Calculated properties

sX-LDA gives a (11-20)-oriented Be2Zn3Se5 surface in R3m, no. 160 (d_slab = 7.7 Å) an IP of 6.61 eV.

HISS gives the (110) surface of Fe2HfF8 in I-42m (3.5 Å film) (remark: doubtful: the run may have ended in a false, metastable or unconverged electronic or spin state) an IP of 8.67 eV.

r²SCAN predicts that a (0 0 1)-oriented NaSO4 surface in P-1, no. 2 (d_slab = 5.8 Å) has an IP of 7.62 eV.

PBEsol predicts that a (1 1 0)-oriented LaGaSe2 surface in Pmc21, no. 26 (d_slab = 10.2 Å) has an IP of 4.36 eV.